First-principles data

Formula & Symmetry & Method & Magnitude of C$_Q$(Al) [MHz] & max. NQR freq. (Al) [MHz] & Ge-site V$_{zz}$ [×10²¹ V/m²] & Asymmetry parameter of the electric field gradient at Ge & Magnitude of C$_Q$(Ge) [MHz] & max. NQR freq. (Ge) [MHz] \\
\hline
hexagonal Hf$_3$IrAl$_3$Ge$_2$ & #189 & r2SCAN meta-GGA & 8.53 & 2.50 & -5.54 & 0.00 & 26.3 & 4.38 \\